Calculated properties

* a free-standing (100) film of 6 cation layers cut from polar orthorhombic (Pca21) HfO2, polar axis c, with 1 HCl taken up on each face per 25 Å² cell: r2SCAN+rVV10 (remark: not checked against measurements) average metal–oxygen bond distance for surface O bonded to 4 cations 2.17 angstrom, average q$_{Bader}$ of surface O bound to 4 cations -1.33 e, average bond length d$_{avg}$ between surface OH and its 2 coordinating cations 2.11 angstrom, ⟨q$_{Bader}$⟩ of μ_2-OH at the surface -0.67 e
* free-standing rock-salt (Fm-3m) MgO(110) slab with 10 cation layers, double-sided adsorption, 1 H$_2$O per side per (2×2) cell of 50 Å²: r2SCAN+rVV10 (remark: not checked against measurements) average metal–oxygen bond distance for surface O bonded to 4 cations 2.02 angstrom, average q$_{Bader}$ of surface O bound to 4 cations -1.63 e, average bond length d$_{avg}$ between surface OH and its 2 coordinating cations 1.99 angstrom, ⟨q$_{Bader}$⟩ of μ_2-OH at the surface -0.83 e, average bond length d$_{avg}$ between surface OH and its 3 coordinating cations 2.08 angstrom, ⟨q$_{Bader}$⟩ of μ_3-OH at the surface -0.87 e
* substrate-free ZrO$_2$ film 5 cation layers thick, cut parallel to the (111) plane of the monoclinic P21/c crystal, with 3 adsorbed HCl per face in a 49 Å² surface unit cell: r2SCAN+rVV10 (remark: not checked against measurements) average metal–oxygen bond distance for surface O bonded to 4 cations 2.18 angstrom, average q$_{Bader}$ of surface O bound to 4 cations -1.34 e, average bond length d$_{avg}$ between surface OH and its 2 coordinating cations 2.20 angstrom, ⟨q$_{Bader}$⟩ of μ_2-OH at the surface -0.70 e, mean surface M–(μ_1-H$_2$O) distance 2.22 angstrom, average net charge from Bader analysis of surface H$_2$O coordinated to 1 metal center 0.02 e
* a free-standing (001) film of 6 cation layers cut from polar orthorhombic (Pca21) Hf0.5Zr0.5O2, polar axis c, Hf and Zr in alternate planes, 1×2 cell, with 3 × (F⁻ added on the positive face and O replaced by F on the negative face) per 53 Å² cell: r2SCAN+rVV10 (remark: not checked against measurements; it may have no barrier to the lower form; only metastable) average bond length of 4-fold coordinated O at the positive polar surface 2.21 angstrom, mean Bader charge of 4-coordinate oxygen at the positively polarised face -1.35 e
* freestanding (10-10)-oriented film of wurtzite ZnO (P63mc, 6 cation layers thick), 2×1 cell, with 1 × (O replaced by 2 F) on each face per 34 Å² cell: r2SCAN+rVV10 (remark: not checked against measurements) average metal–oxygen bond distance for surface O bonded to 4 cations 1.98 angstrom, average q$_{Bader}$ of surface O bound to 4 cations -1.25 e
* a free-standing (01-11) film of 6 cation layers cut from hexagonal (P-3m1) La2O3, indexed on a 3.9 × 3.9 × 6.1 Å cell, 2×1 cell, with 3 × (O replaced by NH) on each face per 55 Å² cell: r2SCAN+rVV10 (remark: not checked against measurements) average metal–oxygen bond distance for surface O bonded to 4 cations 2.35 angstrom, average q$_{Bader}$ of surface O bound to 4 cations -1.35 e